DFT results

When H_i-Hf_Al in θ-aluminium oxide [C2/m, No. 12] (charge +1, spin 1/2, on the Al site with 6 O at a mean 1.93 Å, about Cs symmetry, nucleus: O with 2 Al at 1.77 to 1.82 Å and 1 Hf at 2.02 Å, 2.4 Å from the atom with the most spin, mean of 2 alike) is calculated with DFT-HSE06 (remark: this charge is never the stable one), the isotropic ¹⁷O HFCC is -42.5 MHz, the anisotropic ¹⁷O hyperfine coupling constant b (A∥ = a + 2b) is -9.80 MHz, the ¹⁷O C_Q is -1.82 MHz, the EFG asymmetry parameter η is 0.47, the spin-up minus spin-down electron count in the atom's Voronoi cell is 0.066 electrons and the site-projected net spin of s character (PAW sphere) is 0.005 electrons.
When the point defect Rh_Hf in monoclinic hafnium dioxide (charge +1, spin 1, about C1 symmetry, nucleus: O with 1 Rh at 1.90 Å and 2 Hf at 2.09 to 2.17 Å, 1.9 Å from the atom with the most spin) is calculated with PBEsol on HSE06 geometries, the isotropic ¹⁷O HFCC is -4.14 MHz, the anisotropic ¹⁷O hyperfine coupling constant b (A∥ = a + 2b) is -11.4 MHz, the ¹⁷O C_Q is -5.63 MHz and the spin-up minus spin-down electron count in the atom's Voronoi cell is 0.142 electrons.
When N on O's site next to Ti on Mg's site in MgO [Fm-3m] (charge 0, spin 1/2, about C4v symmetry, nucleus: O with 5 Mg at 2.12 to 2.14 Å and 1 Ti at 2.20 Å, 2.2 Å from the atom with the most spin) is calculated with r2SCAN on HSE06 geometries (remark: in a test radical the isotropic part was over 25% off the all-electron value), the isotropic ¹⁷O HFCC is 0.03 MHz and the anisotropic ¹⁷O hyperfine coupling constant b (A∥ = a + 2b) is -0.41 MHz.
When N_O-F_O in ordered Hf0.5Zr0.5O2 [Pc, No. 7] (polar orthorhombic phase, Hf and Zr in alternate (001) planes, charge +1, spin 1/2, on the O site with 1 Hf and 2 Zr at a mean 2.11 Å and the O site with 2 Hf and 1 Zr at a mean 2.11 Å, about C1 symmetry, nucleus: O with 2 Hf at 2.04 to 2.17 Å and 1 Zr at 2.16 Å, 2.63 Å from the atom with the most spin) is calculated with DD-PBE0 on HSE06 geometries (remark: this charge is never the stable one), the isotropic ¹⁷O HFCC is -16.6 MHz, the anisotropic ¹⁷O hyperfine coupling constant b (A∥ = a + 2b) is -8.37 MHz, the ¹⁷O C_Q is 1.71 MHz and the spin-up minus spin-down electron count in the atom's Voronoi cell is 0.049 electrons.
When N on O's site next to N on O's site in monoclinic ZrO2 [P21/c] (charge +3, spin 1/2, on the O site with 3 Zr at a mean 2.09 Å and the O site with 3 Zr at a mean 2.09 Å, about C1 symmetry, nucleus: O with 4 Zr at 2.05 to 2.34 Å, 3.64 Å from the atom with the most spin) is calculated with PBEsol on HSE06 geometries, the isotropic ¹⁷O HFCC is -3.86 MHz, the anisotropic ¹⁷O hyperfine coupling constant b (A∥ = a + 2b) is -2.26 MHz, the ¹⁷O C_Q is 0.72 MHz and the spin-up minus spin-down electron count in the atom's Voronoi cell is 0.016 electrons.
When Ge_Ga-Ca_Ga in beta-gallia [C2/m, No. 12] (charge +1, spin 1/2, on the Ga site with 4 O at a mean 1.84 Å and the Ga site with 6 O at a mean 2.00 Å, about C1 symmetry, nucleus: O with 3 Ga at 1.84 to 1.96 Å, 2.81 Å from the atom with the most spin) is calculated with r2SCAN on HSE06 geometries (remark: in a test radical the isotropic part was over 25% off the all-electron value), the isotropic ¹⁷O HFCC is -17.0 MHz and the anisotropic ¹⁷O hyperfine coupling constant b (A∥ = a + 2b) is -15.2 MHz.
We ran r2SCAN on HSE06 geometries on Mo on Sn's site in rutile SnO2 [P42/mnm] (charge 0, spin 1, about C2h symmetry, nucleus: O with 1 Mo at 2.01 Å and 2 Sn at 2.09 Å, 2.01 Å from the atom with the most spin, mean of 2 alike) (remark: in a test radical the isotropic part was over 25% off the all-electron value) and found that its isotropic ¹⁷O HFCC is 1.85 MHz and its anisotropic ¹⁷O hyperfine coupling constant b (A∥ = a + 2b) is 1.76 MHz.
When the point defect Os_Ti in tetragonal strontium titanium oxide (charge 0, spin 1, about C1 symmetry, nucleus: O with 1 Os at 1.93 Å, 1 Ti at 2.04 Å and 2 Sr at 2.68 Å, 1.93 Å from the atom with the most spin) is calculated with DD-PBE0 on HSE06 geometries (remark: some of the distortion may be the host's own), the isotropic ¹⁷O HFCC is -3.69 MHz, the anisotropic ¹⁷O hyperfine coupling constant b (A∥ = a + 2b) is 6.90 MHz, the ¹⁷O C_Q is -3.29 MHz and the spin-up minus spin-down electron count in the atom's Voronoi cell is 0.177 electrons.
When F_O-B_Si in hafnium(IV) silicate (HfSiO4) [I41/amd, No. 141] (charge +1, spin 1/2, about Cs symmetry, nucleus: O with 1 B at 1.35 Å and 2 Hf at 2.19 to 2.31 Å, 2.41 Å from the atom with the most spin, mean of 2 alike) is calculated with PBEsol on HSE06 geometries, the isotropic ¹⁷O HFCC is -3.14 MHz, the anisotropic ¹⁷O hyperfine coupling constant b (A∥ = a + 2b) is -15.4 MHz, the ¹⁷O C_Q is -2.38 MHz and the spin-up minus spin-down electron count in the atom's Voronoi cell is 0.096 electrons.
We ran DD-PBE0 on HSE06 geometries on Zr on La's site next to a vacancy of O in hexagonal La2O3 [P-3m1] (charge +2, spin 1/2, on the O site with 4 La at a mean 2.39 Å, about C3v symmetry, nucleus: O with 6 La at 2.59 to 2.82 Å, 2.59 Å from the atom with the most spin, mean of 3 alike) and found that its isotropic ¹⁷O HFCC is -6.15 MHz, its anisotropic ¹⁷O hyperfine coupling constant b (A∥ = a + 2b) is -0.83 MHz, its ¹⁷O C_Q is 0.58 MHz and its spin-up minus spin-down electron count in the atom's Voronoi cell is 0.008 electrons.
When N on O's site next to N on O's site in cubic Y2O3 [Ia-3] (charge +2, spin 1, about C2 symmetry, nucleus: O with 4 Y at 2.22 to 2.35 Å, 3.03 Å from the atom with the most spin, mean of 2 alike) is calculated with DFT-HSE06, the isotropic ¹⁷O HFCC is 0.68 MHz, the anisotropic ¹⁷O hyperfine coupling constant b (A∥ = a + 2b) is -0.15 MHz, the spin-up minus spin-down electron count in the atom's Voronoi cell is -0.001 electrons and the p contribution to the site's PAW-sphere spin magnetisation is -0.002 electrons.
When Li_i-N_O in alpha-quartz silicon(IV) oxide (charge -1, spin 1/2, about C1 symmetry, nucleus: O with 2 Si at 1.60 to 1.74 Å and 1 Li at 1.85 Å, 1.74 Å from the atom with the most spin) is calculated with PBEsol on HSE06 geometries (remark: this charge is never the stable one), the isotropic ¹⁷O HFCC is -168 MHz, the anisotropic ¹⁷O hyperfine coupling constant b (A∥ = a + 2b) is -12.5 MHz, the ¹⁷O C_Q is -4.61 MHz and the spin-up minus spin-down electron count in the atom's Voronoi cell is 0.113 electrons.
When N on O's site next to N on O's site in bixbyite In2O3 [Ia-3] (charge +2, spin 1, about C2 symmetry, nucleus: O with 4 In at 2.16 to 2.23 Å, 2.83 Å from the atom with the most spin, mean of 2 alike) is calculated with r2SCAN on HSE06 geometries (remark: in a test radical the isotropic part was over 25% off the all-electron value), the isotropic ¹⁷O HFCC is -7.34 MHz and the anisotropic ¹⁷O hyperfine coupling constant b (A∥ = a + 2b) is -1.60 MHz.
When F on O's site next to La on Zr's site in ZrSiO4 [I41/amd] (charge -1, spin 1/2, about Cs symmetry, nucleus: O with 1 Si at 1.60 Å, 1 Zr at 2.19 Å and 1 La at 2.32 Å, 2.19 Å from the atom with the most spin) is calculated with DD-PBE0 on HSE06 geometries (remark: this charge is never the stable one), the isotropic ¹⁷O HFCC is 2.23 MHz, the anisotropic ¹⁷O hyperfine coupling constant b (A∥ = a + 2b) is -0.60 MHz, the ¹⁷O C_Q is -2.88 MHz and the spin-up minus spin-down electron count in the atom's Voronoi cell is 0.010 electrons.
When the point defect Cr_Ti in anatase (titanium(IV) oxide) (charge +1, spin 1/2, about Cs symmetry, nucleus: O with 2 Ti at 1.93 to 1.96 Å and 1 Cr at 1.98 Å, 1.98 Å from the atom with the most spin) is calculated with DD-PBE0 on HSE06 geometries, the isotropic ¹⁷O HFCC is 1.68 MHz, the anisotropic ¹⁷O hyperfine coupling constant b (A∥ = a + 2b) is 1.80 MHz, the ¹⁷O C_Q is -2.96 MHz and the spin-up minus spin-down electron count in the atom's Voronoi cell is -0.010 electrons.